DFT results

B1 PbSe was studied in PBEsol, where its shear modulus (VRH average) equals 30.00 GPa, its aggregate Young's modulus Y (VRH) equals 75.87 GPa, its elastic constant C11 equals 138.0 GPa, its elastic constant C12 equals 11.56 GPa, its elastic constant C44 equals 17.26 GPa and its Poisson's ratio ν_H in the Hill approximation equals 0.265. Measurements on it find a shear modulus of 25.4 GPa, a Young's modulus of 66.9 GPa (clausthalite), a C11 of 124 GPa (cubic), a C12 of 19.7 GPa (rock salt, 77.4 K), a C44 of 15.91 GPa (298 K) and a Poisson's ratio of 0.27 (polycrystal, PECS sintered).
a (110)-oriented Al3Fe2Ru surface (space group P4/mmm, no. 123) (4.1 Å thick film) was studied in PBEsol+SOC, where its magnetic moment per atom equals 0.71 μB per atom.
Within PBEsol, Ruddlesden–Popper V2Sr3O7 is found to have an electronic density of states near the Fermi level (within about 0.4 eV) of 0.315 states/eV per atom.
Within r2SCAN, Cr substituting for Mn in Hf3Mn2Ir (space group P4/mmm) (1 in 8) is found to have an electronic density of states near the Fermi level (within about 0.4 eV) of 0.602 states/eV per atom, a DOS spin polarization near E_F of -36.23 %, a total magnetic moment per cell of 3.66 Bohr magnetons and a maximum site-projected spin moment of 2.874 Bohr magnetons.